Relaxed structures from a DFT study of these cases:
- HfCl4 adsorbed on a full inhibitor layer of FC6H4NH2 (bound by FC6H4NH2 → C6H5NF* + ½ H2; 2.7 per nm²) on bare W(110)
- the reaction [C6H5FN]* + HfCl4 → Cl* + [C6H5FN]HfCl3* at a full inhibitor layer of FC6H4NH2 (bound by FC6H4NH2 → C6H5NF* + ½ H2; 2.7 per nm²) on bare W(110)
- the reaction HfCl4 → HfCl3* + Cl* at a full inhibitor layer of FC6H4NH2 (bound by FC6H4NH2 → C6H5NF* + ½ H2; 2.7 per nm²) on bare W(110)
- HfCl4 adsorbed on a full inhibitor layer of FC6H4NH2 (bound by FC6H4NH2 → C6H5NF* + ½ H2; 2.7 per nm²), less one molecule per cell, on bare W(110)
- the reaction HfCl4 → HfCl3* + Cl* at a full inhibitor layer of FC6H4NH2 (bound by FC6H4NH2 → C6H5NF* + ½ H2; 2.7 per nm²), less one molecule per cell, on bare W(110)

They can include metastable forms and reference structures, such as a clean host or a free molecule. Learned potentials proposed many of the starting structures, and made any amorphous part.

A slab (C24Cl4F4H20HfN4W84), relaxed in r2SCAN+rVV10 with the first 42 atoms held:
141
Lattice="12.9382 0 0 -5.9863 11.47 0 0 0 27.5" pbc="T T F"
W 3.862 0.273 6
W 11.586 0.819 6
W 6.373 1.365 6
W 1.159 1.912 6
W 8.883 2.458 6
W 3.669 3.004 6
W -1.545 3.55 6
W 6.179 4.096 6
W 0.965 4.643 6
W 8.69 5.189 6
W 3.476 5.735 6
W -1.738 6.281 6
W 5.986 6.827 6
W 0.772 7.374 6
W 8.497 7.92 6
W 3.283 8.466 6
W -1.931 9.012 6
W 5.793 9.558 6
W 0.579 10.104 6
W -4.635 10.651 6
W 3.09 11.197 6
W 0 0 8.235
W 7.724 0.546 8.235
W 2.51 1.092 8.235
W 10.235 1.639 8.235
W 5.021 2.185 8.235
W -0.193 2.731 8.235
W 7.531 3.277 8.235
W 2.317 3.823 8.235
W 10.042 4.37 8.235
W 4.828 4.916 8.235
W -0.386 5.462 8.235
W 7.338 6.008 8.235
W 2.124 6.554 8.235
W -3.09 7.101 8.235
W 4.635 7.647 8.235
W -0.579 8.193 8.235
W 7.145 8.739 8.235
W 1.931 9.285 8.235
W -3.283 9.832 8.235
W 4.441 10.378 8.235
W -0.772 10.924 8.235
W 3.847 0.291 10.444
W 0.931 4.641 10.446
W 0.788 7.386 10.442
W 3.296 8.468 10.433
W -4.638 10.647 10.439
W 11.595 0.806 10.476
W 6.392 1.367 10.488
W 1.144 1.913 10.483
W 8.87 2.456 10.489
W 3.657 3.009 10.464
W -1.562 3.521 10.47
W 6.163 4.088 10.465
W 8.671 5.181 10.48
W 3.473 5.738 10.473
W -1.74 6.283 10.505
W 6.007 6.813 10.466
W 8.525 7.903 10.457
W -1.923 9.022 10.48
W 5.807 9.557 10.462
W 0.607 10.103 10.503
W 3.095 11.206 10.5
W 2.533 1.121 12.636
W 2.221 3.876 12.645
W 4.771 4.903 12.633
W -0.452 5.425 12.586
W 7.318 6.034 12.622
W 2.117 6.564 12.61
W 7.178 8.729 12.648
W -3.259 9.818 12.623
W 10.217 1.601 12.677
W 4.981 2.197 12.654
W -0.271 2.777 12.698
W 7.454 3.275 12.722
W 9.99 4.417 12.742
W -3.083 7.172 12.703
W 4.614 7.588 12.722
W 2.002 9.275 12.657
W 4.524 10.297 12.691
W -0.797 11.012 12.65
W -5.863 11.456 12.725
W -0.449 8.18 12.756
W 7.78 0.54 12.862
C -2.175 8.621 14.175
N 3.807 1.847 14.401
N 11.502 2.179 14.387
N 1.57 10.367 14.411
C 3.344 4.225 14.5
C 0.266 9.766 14.546
C -2.144 10.131 14.5
C 10.192 2.67 14.594
C 9.149 1.593 14.747
H 4.402 4.61 14.682
C 2.245 5.168 14.719
H 2.548 6.249 14.691
C 6.419 7.666 14.662
C 7.748 2.035 14.813
C 4.963 7.634 14.834
C 4.282 8.912 14.791
C 7.139 8.909 14.845
C 6.414 10.151 14.778
C -0.831 10.705 14.766
N -5.883 11.38 14.835
C 9.928 4.076 14.9
C 8.518 4.41 14.896
C -1.197 7.837 14.915
C 4.965 10.184 14.859
H 3.963 1.08 15.044
H 11.81 1.376 14.954
C 3.092 2.882 15.016
C 7.489 3.438 14.962
H 6.908 6.765 15.044
C 0.085 8.41 15.027
H 3.284 8.853 15.203
H -2.923 10.505 15.173
H 7.029 1.409 15.333
H 8.276 5.393 15.288
H 8.121 8.879 15.297
H 2.118 10.385 15.269
H -4.979 11.292 15.291
H -1.426 6.878 15.355
H 9.42 0.809 15.451
H 0.902 7.889 15.506
H 4.56 10.947 15.515
F 6.349 3.786 15.62
H -2.367 4.623 15.584
H -0.697 11.413 15.583
C 1.333 4.857 15.77
F 4.5 6.755 15.796
C 2.187 2.662 16.039
F 9.165 7.063 16.031
F 0.422 5.796 16.075
H 2.098 1.669 16.471
C 1.325 3.685 16.465
H 0.603 3.535 17.257
Cl -3.627 9.67 17.538
Cl 6.985 6.26 17.934
Hf 9.09 7.31 18.013
Cl -1.985 5.857 18.125
Cl -3.899 7.738 20.34

A slab (C24Cl4F4H20HfN4W84), relaxed in r2SCAN+rVV10 with the first 42 atoms held:
141
Lattice="12.9382 0 0 -5.9863 11.47 0 0 0 27.5" pbc="T T F"
W 3.862 0.273 6
W 11.586 0.819 6
W 6.373 1.365 6
W 1.159 1.912 6
W 8.883 2.458 6
W 3.669 3.004 6
W -1.545 3.55 6
W 6.179 4.096 6
W 0.965 4.643 6
W 8.69 5.189 6
W 3.476 5.735 6
W -1.738 6.281 6
W 5.986 6.827 6
W 0.772 7.374 6
W 8.497 7.92 6
W 3.283 8.466 6
W -1.931 9.012 6
W 5.793 9.558 6
W 0.579 10.104 6
W -4.635 10.651 6
W 3.09 11.197 6
W 0 0 8.235
W 7.724 0.546 8.235
W 2.51 1.092 8.235
W 10.235 1.639 8.235
W 5.021 2.185 8.235
W -0.193 2.731 8.235
W 7.531 3.277 8.235
W 2.317 3.823 8.235
W 10.042 4.37 8.235
W 4.828 4.916 8.235
W -0.386 5.462 8.235
W 7.338 6.008 8.235
W 2.124 6.554 8.235
W -3.09 7.101 8.235
W 4.635 7.647 8.235
W -0.579 8.193 8.235
W 7.145 8.739 8.235
W 1.931 9.285 8.235
W -3.283 9.832 8.235
W 4.441 10.378 8.235
W -0.772 10.924 8.235
W 3.842 0.287 10.449
W 0.934 4.635 10.44
W 0.789 7.387 10.433
W 3.299 8.467 10.427
W -4.636 10.648 10.448
W 11.593 0.806 10.474
W 6.382 1.36 10.497
W 1.143 1.908 10.486
W 8.863 2.457 10.493
W 3.658 3.009 10.467
W -1.566 3.517 10.467
W 6.165 4.091 10.47
W 8.678 5.19 10.491
W 3.477 5.741 10.472
W -1.741 6.272 10.492
W 6.012 6.814 10.464
W 8.529 7.908 10.462
W -1.933 9.023 10.469
W 5.81 9.553 10.463
W 0.604 10.112 10.492
W 3.087 11.21 10.494
W 2.529 1.122 12.646
W 2.222 3.871 12.642
W 4.773 4.901 12.631
W -0.439 5.407 12.567
W 7.335 6.034 12.62
W 2.105 6.565 12.585
W 1.99 9.275 12.645
W 10.202 1.603 12.678
W 4.98 2.198 12.656
W -0.277 2.773 12.699
W 7.452 3.271 12.718
W -3.017 7.192 12.738
W -0.461 8.182 12.657
W 7.176 8.725 12.651
W -3.25 9.805 12.66
W 4.49 10.302 12.661
W -0.836 10.953 12.684
W -5.892 11.462 12.729
W 9.998 4.42 12.75
W 4.623 7.586 12.755
W 7.771 0.531 12.862
N 3.819 1.882 14.408
N 11.485 2.181 14.385
N 1.508 10.344 14.408
C 3.325 4.255 14.504
C 10.178 2.68 14.586
C 0.188 9.778 14.556
C -2.227 10.222 14.642
C 9.131 1.604 14.741
H 4.37 4.645 14.716
C 2.219 5.191 14.708
H 2.52 6.271 14.727
C 4.847 7.628 14.738
C 6.29 7.652 14.669
C -2.517 8.745 14.693
C 6.258 10.136 14.75
C 7.734 2.055 14.812
C -1.348 7.856 14.783
C 4.152 8.876 14.805
C 6.993 8.898 14.841
C 4.813 10.153 14.848
C -0.861 10.741 14.814
N 6.921 11.351 14.831
H 11.781 1.366 14.947
C 9.926 4.083 14.917
C -0.022 8.382 14.864
C 3.083 2.909 15.008
C 7.493 3.459 14.985
C 8.525 4.426 14.961
H 6.8 6.739 14.995
H 3.989 1.128 15.063
H 3.135 8.814 15.156
H -2.975 10.778 15.21
H 7.014 1.433 15.334
H -1.536 6.902 15.259
H 0.773 7.805 15.311
H 2.055 10.334 15.27
H -5.119 11.236 15.29
H 8.262 5.392 15.384
H 7.911 8.899 15.399
H 9.4 0.831 15.458
H 4.408 10.917 15.5
H 5.347 0.027 15.566
F 6.338 3.807 15.601
H -2.332 4.609 15.578
C 1.25 4.841 15.691
F -3.339 8.442 15.798
F 0.234 5.703 15.885
C 2.161 2.678 16.016
C 1.251 3.673 16.395
H 2.083 1.686 16.451
F 4.343 5.371 16.852
H 0.489 3.49 17.14
Cl 2.424 7.635 17.348
Cl 7.076 6.384 17.63
Hf 4.725 6.935 17.912
Cl 5.345 9.269 17.912
Cl 4.394 6.299 20.11

A slab (C24Cl4F4H20HfN4W84), relaxed in r2SCAN+rVV10 with the first 42 atoms held:
141
Lattice="12.9382 0 0 -5.9863 11.47 0 0 0 27.5" pbc="T T F"
W 3.862 0.273 6
W 11.586 0.819 6
W 6.373 1.365 6
W 1.159 1.912 6
W 8.883 2.458 6
W 3.669 3.004 6
W -1.545 3.55 6
W 6.179 4.096 6
W 0.965 4.643 6
W 8.69 5.189 6
W 3.476 5.735 6
W -1.738 6.281 6
W 5.986 6.827 6
W 0.772 7.374 6
W 8.497 7.92 6
W 3.283 8.466 6
W -1.931 9.012 6
W 5.793 9.558 6
W 0.579 10.104 6
W -4.635 10.651 6
W 3.09 11.197 6
W 0 0 8.235
W 7.724 0.546 8.235
W 2.51 1.092 8.235
W 10.235 1.639 8.235
W 5.021 2.185 8.235
W -0.193 2.731 8.235
W 7.531 3.277 8.235
W 2.317 3.823 8.235
W 10.042 4.37 8.235
W 4.828 4.916 8.235
W -0.386 5.462 8.235
W 7.338 6.008 8.235
W 2.124 6.554 8.235
W -3.09 7.101 8.235
W 4.635 7.647 8.235
W -0.579 8.193 8.235
W 7.145 8.739 8.235
W 1.931 9.285 8.235
W -3.283 9.832 8.235
W 4.441 10.378 8.235
W -0.772 10.924 8.235
W 3.842 0.277 10.442
W 0.937 4.644 10.443
W 0.788 7.393 10.425
W 3.296 8.476 10.426
W 11.6 0.8 10.487
W 6.376 1.365 10.505
W 1.15 1.929 10.497
W 8.868 2.457 10.483
W 3.654 3.005 10.495
W -1.566 3.513 10.472
W 6.16 4.09 10.463
W 8.678 5.183 10.489
W 3.466 5.732 10.478
W -1.742 6.266 10.489
W 6.011 6.817 10.459
W 8.526 7.9 10.459
W -1.935 9.019 10.468
W 5.802 9.552 10.461
W 0.604 10.118 10.492
W -4.651 10.642 10.454
W 3.093 11.208 10.498
W 2.529 1.047 12.587
W 4.797 4.91 12.612
W -0.449 5.423 12.561
W 7.331 6.041 12.617
W 2.127 6.568 12.586
W -0.441 8.168 12.648
W 7.183 8.726 12.648
W 1.992 9.283 12.643
W 10.207 1.592 12.665
W 4.958 2.189 12.665
W -0.261 2.754 12.732
W 7.431 3.285 12.714
W 10.002 4.422 12.749
W -3.03 7.177 12.727
W 4.622 7.59 12.708
W -3.23 9.781 12.665
W 4.513 10.29 12.693
W -0.835 10.947 12.685
W -5.892 11.445 12.708
W 2.187 3.921 12.806
W 7.754 0.554 12.854
N 3.585 1.865 14.341
N 11.451 2.109 14.358
N 1.541 10.405 14.399
C 10.161 2.64 14.575
C 3.383 4.328 14.61
C 2.319 5.363 14.648
C 6.361 7.633 14.572
C 0.234 9.824 14.572
C -2.193 10.137 14.631
C 9.092 1.591 14.727
C 2.836 3.007 14.725
H 2.757 6.381 14.69
C -2.416 8.639 14.671
C 7.712 2.087 14.784
H 4.447 4.547 14.838
C 4.909 7.608 14.808
C -1.197 7.819 14.816
C 4.241 8.903 14.757
C 7.082 8.865 14.821
C 6.375 10.108 14.831
C -0.857 10.736 14.82
H 1.018 1.923 14.936
C 1.393 2.938 14.885
C 7.507 3.516 14.923
C 9.966 4.04 14.933
H 6.84 6.713 14.935
C 0.087 8.421 14.87
C 4.932 10.171 14.874
H 11.712 1.337 14.967
C 8.595 4.435 14.98
H 3.73 1.211 15.106
H -4.863 11.055 15.096
N -5.859 11.279 15.122
H 3.238 8.85 15.162
H 2.104 10.428 15.249
H -2.946 10.656 15.221
H 6.975 1.502 15.327
H -1.328 6.848 15.279
H 0.931 7.875 15.258
H 8.02 8.816 15.342
H 9.335 0.809 15.443
H 8.369 5.413 15.393
H 4.501 10.933 15.515
H 5.284 0.054 15.553
F 6.391 3.894 15.637
H -2.25 4.549 15.559
C 1.269 5.137 15.654
C 0.752 3.919 15.777
F -3.246 8.306 15.795
F 4.52 6.781 15.857
H 0.02 3.626 16.518
F 0.962 6.155 16.481
Cl 2.386 0.63 17.2
Cl 11.217 1.543 17.449
Hf 0.114 0.09 17.627
Cl 6.452 9.339 17.868
Cl 0.397 0.513 19.897

A slab (C24Cl4F4H20HfN4W84), relaxed in r2SCAN+rVV10 with the first 42 atoms held:
141
Lattice="12.9382 0 0 -5.9863 11.47 0 0 0 27.5" pbc="T T F"
W 3.862 0.273 6
W 11.586 0.819 6
W 6.373 1.365 6
W 1.159 1.912 6
W 8.883 2.458 6
W 3.669 3.004 6
W -1.545 3.55 6
W 6.179 4.096 6
W 0.965 4.643 6
W 8.69 5.189 6
W 3.476 5.735 6
W -1.738 6.281 6
W 5.986 6.827 6
W 0.772 7.374 6
W 8.497 7.92 6
W 3.283 8.466 6
W -1.931 9.012 6
W 5.793 9.558 6
W 0.579 10.104 6
W -4.635 10.651 6
W 3.09 11.197 6
W 0 0 8.235
W 7.724 0.546 8.235
W 2.51 1.092 8.235
W 10.235 1.639 8.235
W 5.021 2.185 8.235
W -0.193 2.731 8.235
W 7.531 3.277 8.235
W 2.317 3.823 8.235
W 10.042 4.37 8.235
W 4.828 4.916 8.235
W -0.386 5.462 8.235
W 7.338 6.008 8.235
W 2.124 6.554 8.235
W -3.09 7.101 8.235
W 4.635 7.647 8.235
W -0.579 8.193 8.235
W 7.145 8.739 8.235
W 1.931 9.285 8.235
W -3.283 9.832 8.235
W 4.441 10.378 8.235
W -0.772 10.924 8.235
W 3.841 0.277 10.443
W 0.937 4.644 10.442
W 0.788 7.393 10.424
W 3.296 8.477 10.427
W 11.6 0.799 10.487
W 6.375 1.365 10.504
W 1.151 1.93 10.496
W 8.869 2.456 10.483
W 3.653 3.006 10.494
W -1.567 3.512 10.473
W 6.159 4.09 10.459
W 8.68 5.183 10.492
W 3.465 5.733 10.477
W -1.742 6.267 10.489
W 6.011 6.816 10.46
W 8.526 7.9 10.461
W -1.934 9.02 10.469
W 5.802 9.551 10.462
W 0.604 10.119 10.494
W -4.651 10.642 10.455
W 3.092 11.208 10.499
W 2.529 1.047 12.587
W 4.798 4.91 12.611
W -0.449 5.422 12.561
W 7.329 6.038 12.618
W 2.128 6.569 12.585
W -0.443 8.165 12.646
W 1.99 9.287 12.644
W 10.207 1.591 12.664
W 4.958 2.19 12.664
W -0.256 2.754 12.731
W 7.428 3.283 12.703
W 10.007 4.427 12.748
W -3.03 7.176 12.726
W 4.621 7.591 12.708
W 7.183 8.723 12.651
W -3.228 9.78 12.665
W 4.513 10.29 12.694
W -0.834 10.949 12.685
W -5.89 11.445 12.707
W 2.188 3.922 12.808
W 7.758 0.559 12.859
N 3.587 1.866 14.341
N 11.459 2.1 14.351
N 1.546 10.411 14.403
C 10.172 2.642 14.57
C 3.384 4.33 14.611
C 2.318 5.364 14.648
C 6.363 7.63 14.574
C 0.24 9.83 14.577
C -2.187 10.143 14.63
C 9.09 1.606 14.726
C 2.839 3.008 14.725
H 2.755 6.382 14.69
C -2.412 8.646 14.671
C 7.718 2.128 14.776
H 4.448 4.551 14.838
C 4.911 7.605 14.809
C -1.193 7.825 14.815
C 4.242 8.9 14.757
C 7.083 8.862 14.823
C 6.376 10.106 14.832
C -0.852 10.74 14.82
H 1.024 1.922 14.939
C 1.398 2.937 14.889
C 7.542 3.569 14.909
H 6.844 6.709 14.936
C 0.092 8.426 14.868
C 4.932 10.17 14.874
H 11.719 1.331 14.964
C 9.998 4.035 14.954
C 8.65 4.458 15.037
H 3.731 1.212 15.106
H -4.861 11.051 15.098
N -5.857 11.276 15.124
H 3.239 8.847 15.16
H -2.941 10.662 15.219
H 6.976 1.564 15.334
H -1.324 6.855 15.28
H 0.935 7.878 15.255
H 8.02 8.814 15.345
H 2.114 10.422 15.251
H 5.29 0.063 15.548
H 9.32 0.828 15.45
H -2.18 4.541 15.535
H 8.443 5.432 15.468
H 4.502 10.93 15.518
F 6.424 3.959 15.621
C 1.27 5.137 15.655
C 0.757 3.918 15.782
F -3.241 8.316 15.798
F 4.52 6.779 15.858
H 0.031 3.624 16.529
F 0.961 6.157 16.479
Cl 2.388 0.626 17.2
Cl 11.212 1.542 17.442
Hf 0.114 0.094 17.626
Cl 6.454 9.342 17.872
Cl 0.394 0.532 19.893

A slab (C24F4H20N4W84), relaxed in r2SCAN+rVV10 with the first 42 atoms held:
136
Lattice="12.9382 0 0 -5.9863 11.47 0 0 0 25" pbc="T T F"
W 3.862 0.273 6
W 11.586 0.819 6
W 6.373 1.365 6
W 1.159 1.912 6
W 8.883 2.458 6
W 3.669 3.004 6
W -1.545 3.55 6
W 6.179 4.096 6
W 0.965 4.643 6
W 8.69 5.189 6
W 3.476 5.735 6
W -1.738 6.281 6
W 5.986 6.827 6
W 0.772 7.374 6
W 8.497 7.92 6
W 3.283 8.466 6
W -1.931 9.012 6
W 5.793 9.558 6
W 0.579 10.104 6
W -4.635 10.651 6
W 3.09 11.197 6
W 0 0 8.235
W 7.724 0.546 8.235
W 2.51 1.092 8.235
W 10.235 1.639 8.235
W 5.021 2.185 8.235
W -0.193 2.731 8.235
W 7.531 3.277 8.235
W 2.317 3.823 8.235
W 10.042 4.37 8.235
W 4.828 4.916 8.235
W -0.386 5.462 8.235
W 7.338 6.008 8.235
W 2.124 6.554 8.235
W -3.09 7.101 8.235
W 4.635 7.647 8.235
W -0.579 8.193 8.235
W 7.145 8.739 8.235
W 1.931 9.285 8.235
W -3.283 9.832 8.235
W 4.441 10.378 8.235
W -0.772 10.924 8.235
W 3.843 0.283 10.45
W 0.933 4.637 10.44
W 0.789 7.387 10.431
W 3.3 8.469 10.427
W 11.591 0.802 10.479
W 6.385 1.361 10.498
W 1.144 1.909 10.484
W 8.869 2.458 10.488
W 3.658 3.005 10.466
W -1.566 3.517 10.464
W 6.163 4.088 10.466
W 8.674 5.19 10.49
W 3.473 5.737 10.471
W -1.741 6.272 10.491
W 6.009 6.815 10.466
W 8.525 7.909 10.467
W -1.934 9.022 10.47
W 5.808 9.555 10.466
W 0.605 10.112 10.492
W -4.638 10.644 10.453
W 3.093 11.207 10.498
W 2.525 1.114 12.644
W 2.217 3.873 12.638
W 4.769 4.903 12.633
W -0.443 5.407 12.562
W 7.325 6.042 12.616
W 2.114 6.556 12.597
W 1.998 9.277 12.638
W 10.2 1.607 12.678
W 4.975 2.191 12.653
W -0.281 2.778 12.694
W 7.442 3.281 12.731
W -3.024 7.194 12.736
W 4.611 7.581 12.723
W -0.451 8.181 12.658
W 7.169 8.73 12.671
W -3.24 9.806 12.666
W 4.502 10.3 12.691
W -0.825 10.948 12.683
W -5.888 11.464 12.72
W 9.988 4.425 12.752
W 7.763 0.536 12.853
N 3.814 1.862 14.406
N 11.489 2.187 14.384
N 1.502 10.351 14.401
C 3.322 4.231 14.496
C 10.181 2.677 14.594
C 0.186 9.775 14.559
H 4.372 4.636 14.683
C 2.2 5.162 14.687
H 2.505 6.247 14.673
C 6.339 7.694 14.678
C -2.502 8.69 14.684
C -2.24 10.177 14.659
C 9.135 1.605 14.75
C 7.736 2.052 14.805
C 4.882 7.64 14.831
C -1.317 7.824 14.781
C 4.195 8.918 14.766
C 6.305 10.183 14.769
C -0.877 10.721 14.819
N 6.964 11.401 14.843
H 11.799 1.375 14.942
C 7.471 3.462 14.933
C 9.928 4.084 14.907
C 8.52 4.427 14.874
C -0.002 8.376 14.867
C 7.035 8.947 14.857
C 4.861 10.2 14.86
H 3.98 1.097 15.048
C 3.088 2.887 15.019
H 6.828 6.791 15.053
H -1.486 6.856 15.234
H 3.188 8.849 15.155
H 7.012 1.432 15.324
H 8.258 5.41 15.253
H 0.813 7.795 15.268
H 2.052 10.376 15.259
H -2.987 10.71 15.251
H -5.055 11.285 15.257
H 7.985 8.951 15.355
H 9.398 0.824 15.46
H 4.439 10.959 15.508
H 5.323 0.015 15.567
H -2.353 4.615 15.587
F 6.361 3.822 15.658
C 1.277 4.834 15.728
F 4.435 6.782 15.836
F -3.321 8.358 15.818
C 2.18 2.657 16.034
F 0.321 5.751 16.015
H 2.079 1.658 16.446
C 1.286 3.67 16.432
H 0.539 3.498 17.195

A slab (C24Cl4F4H20HfN4W84), relaxed in r2SCAN+rVV10 with the first 42 atoms held:
141
Lattice="12.9382 0 0 -5.9863 11.47 0 0 0 27.5" pbc="T T F"
W 3.862 0.273 6
W 11.586 0.819 6
W 6.373 1.365 6
W 1.159 1.912 6
W 8.883 2.458 6
W 3.669 3.004 6
W -1.545 3.55 6
W 6.179 4.096 6
W 0.965 4.643 6
W 8.69 5.189 6
W 3.476 5.735 6
W -1.738 6.281 6
W 5.986 6.827 6
W 0.772 7.374 6
W 8.497 7.92 6
W 3.283 8.466 6
W -1.931 9.012 6
W 5.793 9.558 6
W 0.579 10.104 6
W -4.635 10.651 6
W 3.09 11.197 6
W 0 0 8.235
W 7.724 0.546 8.235
W 2.51 1.092 8.235
W 10.235 1.639 8.235
W 5.021 2.185 8.235
W -0.193 2.731 8.235
W 7.531 3.277 8.235
W 2.317 3.823 8.235
W 10.042 4.37 8.235
W 4.828 4.916 8.235
W -0.386 5.462 8.235
W 7.338 6.008 8.235
W 2.124 6.554 8.235
W -3.09 7.101 8.235
W 4.635 7.647 8.235
W -0.579 8.193 8.235
W 7.145 8.739 8.235
W 1.931 9.285 8.235
W -3.283 9.832 8.235
W 4.441 10.378 8.235
W -0.772 10.924 8.235
W 3.849 0.28 10.446
W 0.959 4.638 10.45
W 0.794 7.369 10.438
W 3.263 8.482 10.426
W 11.585 0.823 10.482
W 6.372 1.351 10.491
W 1.152 1.904 10.467
W 8.881 2.469 10.488
W 3.67 2.993 10.483
W -1.543 3.527 10.461
W 6.16 4.099 10.474
W 8.669 5.203 10.469
W 3.478 5.737 10.478
W -1.737 6.278 10.471
W 5.985 6.842 10.452
W 8.504 7.917 10.495
W -1.935 9.031 10.48
W 5.796 9.555 10.472
W 0.593 10.107 10.499
W -4.64 10.643 10.48
W 3.083 11.209 10.473
W 2.198 3.841 12.598
W -0.352 5.459 12.572
W 7.328 5.978 12.646
W 4.606 7.588 12.617
W -0.462 8.117 12.634
W 1.924 9.305 12.648
W 0.065 0.008 12.697
W 7.776 0.538 12.737
W 2.503 1.116 12.713
W 10.249 1.572 12.678
W 5.016 2.188 12.685
W -0.237 2.767 12.705
W 7.547 3.205 12.68
W 10.078 4.489 12.675
W 4.862 4.91 12.687
W 2.142 6.536 12.664
W -3.023 7.174 12.712
W -3.214 9.791 12.703
W 4.482 10.362 12.659
W -0.838 10.998 12.695
W 7.209 8.694 12.777
C 8.174 4.778 14.229
N 11.378 2.229 14.358
C 5.419 7.847 14.412
N 1.642 10.566 14.402
H 2.4 4.171 14.523
C 10.281 3.078 14.625
C 9.467 5.391 14.594
C 4.435 8.93 14.599
C 0.358 9.982 14.647
N 2.646 1.429 14.727
C -2.231 8.655 14.685
C -2.088 10.144 14.655
N 0.009 0.119 14.804
C 7.87 3.471 14.841
Cl 4.794 3.563 14.757
C -0.976 7.896 14.832
C 0.283 8.556 14.82
C 4.955 10.262 14.815
C 6.414 10.335 14.81
C 8.938 2.527 14.879
C 10.53 4.48 14.867
C -0.783 10.814 14.859
H 11.686 1.492 15.012
C 1.559 3.557 14.987
H 9.493 6.407 15.005
C 6.734 7.894 14.958
H 3.493 8.684 15.078
C 7.25 9.196 15.096
H 0.942 0.128 15.197
F 2.573 6.561 15.157
H 1.142 8.03 15.208
H 2.29 10.502 15.186
H -2.902 10.592 15.221
H 3.203 0.801 15.297
H -1.46 4.782 15.283
H -1.059 6.958 15.366
H 7.217 7.013 15.36
H 5.301 0.224 15.487
H 8.841 1.621 15.475
C 1.946 2.296 15.52
H 6.99 3.337 15.455
H 0.532 5.408 15.456
H 4.453 10.927 15.515
H -4.745 9.382 15.583
C 0.726 4.389 15.771
F -3.089 8.279 15.766
F 4.963 5.94 16.253
C 1.521 1.931 16.81
C 0.229 3.93 16.965
Hf 3.322 6.548 17.054
H 1.852 0.986 17.23
C 0.64 2.719 17.518
F -0.64 4.688 17.65
Cl 1.153 7.408 17.726
Cl 4.439 8.432 17.932
H 0.28 2.43 18.497
Cl 3.282 4.707 18.502

A slab (C24Cl4F4H20HfN4W84), relaxed in r2SCAN+rVV10 with the first 42 atoms held:
141
Lattice="12.9382 0 0 -5.9863 11.47 0 0 0 27.5" pbc="T T F"
W 3.862 0.273 6
W 11.586 0.819 6
W 6.373 1.365 6
W 1.159 1.912 6
W 8.883 2.458 6
W 3.669 3.004 6
W -1.545 3.55 6
W 6.179 4.096 6
W 0.965 4.643 6
W 8.69 5.189 6
W 3.476 5.735 6
W -1.738 6.281 6
W 5.986 6.827 6
W 0.772 7.374 6
W 8.497 7.92 6
W 3.283 8.466 6
W -1.931 9.012 6
W 5.793 9.558 6
W 0.579 10.104 6
W -4.635 10.651 6
W 3.09 11.197 6
W 0 0 8.235
W 7.724 0.546 8.235
W 2.51 1.092 8.235
W 10.235 1.639 8.235
W 5.021 2.185 8.235
W -0.193 2.731 8.235
W 7.531 3.277 8.235
W 2.317 3.823 8.235
W 10.042 4.37 8.235
W 4.828 4.916 8.235
W -0.386 5.462 8.235
W 7.338 6.008 8.235
W 2.124 6.554 8.235
W -3.09 7.101 8.235
W 4.635 7.647 8.235
W -0.579 8.193 8.235
W 7.145 8.739 8.235
W 1.931 9.285 8.235
W -3.283 9.832 8.235
W 4.441 10.378 8.235
W -0.772 10.924 8.235
W 0.94 4.647 10.447
W 0.785 7.389 10.443
W 3.305 8.443 10.439
W 3.847 0.296 10.454
W 11.604 0.823 10.454
W 6.395 1.36 10.484
W 1.157 1.925 10.494
W 8.881 2.451 10.484
W 3.66 2.998 10.472
W -1.556 3.531 10.473
W 6.165 4.083 10.46
W 8.671 5.182 10.468
W 3.473 5.731 10.463
W -1.742 6.29 10.501
W 5.999 6.83 10.487
W 8.509 7.913 10.476
W -1.931 9.028 10.483
W 5.807 9.553 10.462
W 0.605 10.103 10.495
W -4.643 10.652 10.476
W 3.104 11.197 10.493
W 2.224 3.89 12.649
W 4.787 4.928 12.618
W -0.432 5.446 12.587
W 7.361 6.028 12.589
W 2.146 6.578 12.615
W 4.626 7.631 12.63
W -3.257 9.79 12.62
W 4.503 10.343 12.582
W -0.803 11.013 12.642
W 6.984 11.402 12.588
W 2.501 1.157 12.729
W 10.243 1.592 12.693
W 4.977 2.195 12.664
W -0.272 2.827 12.684
W 7.458 3.25 12.726
W 9.979 4.411 12.737
W -3.092 7.164 12.705
W -0.44 8.174 12.744
W 2.018 9.275 12.672
W 7.15 8.733 12.783
W 7.793 0.523 12.859
C -2.15 8.615 14.176
N 11.527 2.227 14.406
N 1.621 10.324 14.427
N 3.964 1.942 14.488
C 3.399 4.285 14.483
C -2.091 10.118 14.484
C 10.2 2.685 14.611
H 4.436 4.776 14.609
H 2.53 6.282 14.64
C 0.318 9.725 14.562
Cl 1.101 0.474 14.739
C 8.454 4.383 14.726
C 2.253 5.179 14.678
C 9.204 1.58 14.78
C 7.787 1.974 14.822
C -0.775 10.675 14.753
C 7.454 3.371 14.904
C 9.893 4.097 14.869
H 7.248 7.499 14.918
C -1.173 7.811 14.893
H 11.805 1.464 15.021
C 0.116 8.369 15.022
N 6.992 8.484 15.047
H 4.103 1.157 15.114
C 3.3 2.98 15.132
H 8.153 5.369 15.081
H -2.877 10.55 15.111
H 2.23 10.229 15.237
H 7.082 1.334 15.343
H -1.413 6.849 15.319
H 9.513 0.777 15.445
H 0.926 7.826 15.485
H 10.468 4.658 15.598
C 5.658 8.485 15.558
H 5.494 10.624 15.557
H -0.642 11.386 15.568
F 6.363 3.71 15.665
C 1.386 4.851 15.768
H 5.577 6.35 15.815
C 5.004 9.698 15.833
F 9.067 7.042 15.923
F 0.341 5.679 15.993
C 5.054 7.288 15.969
C 2.523 2.809 16.256
C 1.558 3.781 16.591
C 3.84 9.711 16.587
C 3.856 7.292 16.681
H 2.535 1.867 16.792
Hf 8.306 8.529 16.943
H 3.397 10.64 16.928
H 3.413 6.372 17.042
C 3.279 8.506 16.987
H 0.873 3.627 17.415
Cl -2.475 9.169 17.644
F 2.14 8.534 17.702
Cl 7.373 10.624 17.657
Cl 7.374 7.162 18.57
